Calculated properties

CH$_2$OH(a) → CHOH(a) + H(a) on RuAl(110)-Al/Ru
functional: r2SCAN+rVV10//rev-vdW-DF2
remark: not checked against measurements; the slab's lower magnetic state isn't used
reaction energy (each species adsorbed separately): -0.70 eV

loss of one hydrogen atom from CH$_3$* to give CH$_2$* + H* on Ru(10-15) precovered with CH$_3$ at 7.4 per nm², slab cell with a surface area of 1.35 nm²
functional: RPBE//rev-vdW-DF2
remark: not checked against measurements
reaction energy (each species adsorbed separately): -0.13 eV

H atom transfer from adsorbed CH$_2$NH$_2$ to the Al-terminated Ni$_2$Al$_3$(10-11) surface, leaving CH$_2$NH*
functional: rev-vdW-DF2
remark: not checked against measurements
reaction energy (each species adsorbed separately): -0.34 eV

Ge(001)-(2×1), bare except at the reaction site, reaction Ga(C2H5)2* → GaC2H5* + H* + C2H4(g) (β-hydride elimination; the group's β H atom goes to a surface Ge atom that is three or more bonds from its site) at the two atoms of one dimer (Ge-Ga(C2H5)2 and Ge-H), in-plane supercell area 2.56 nm²
functional: rev-vdW-DF2//r2SCAN+rVV10
remark: not checked against measurements; the surface rearranged as it relaxed
reaction energy (to the separated products): 0.67 eV
reaction energy (to the adsorbed products, before desorption): 0.34 eV
desorption energy of the gaseous product: 0.33 eV

the reaction Mo(CH2CHCH2)Cp(CO)2* + H* → MoCp(CO)2* + CH3CHCH2* on Mo(111)
functional: optB88-vdW//rev-vdW-DF2
remark: this method puts whole depositions too far uphill
reaction energy (each species adsorbed separately): -0.28 eV

reaction HfCp(NH)Cl3* → Hf(HCl)CpNCl2* on Hf/N-terminated HfN(100)
functional: optB88-vdW//rev-vdW-DF2
remark: this method puts whole depositions too far uphill; an adsorbate's ring lies on the surface, and has nearly left its metal
reaction energy (each species adsorbed separately): 2.67 eV

non-crystalline Ta$_3$N$_5$, reaction Ta-N + HCl → Ta-Cl + H-N of one molecule with one Ta-N bond, for one 2 Å Ta–N bond chosen for its low-energy transition state, attacked Ta coordinated by 5 N, leaving N by 3 Ta, Ta–N–Ta angles 113° and 137° to that bond
functional: rev-vdW-DF2 on r2SCAN+rVV10 geometries
remark: the same calculation in r2SCAN+rVV10 missed its lab check on reaction energies; a learned potential made the glass; other bonds change too; the search is unsure in glasses with a metal; the molecule splits at another bond first; the attacked bond doesn't fully break
reaction energy (from the free gas and the empty glass, negative if favourable): -0.06 eV

the reaction CHCC* → CH* + C2* on Al/Cu-terminated θ-CuAl2(101)
functional: rev-vdW-DF2
remark: not checked against measurements; the surface itself rearranges
reaction energy (each species adsorbed separately): 0.94 eV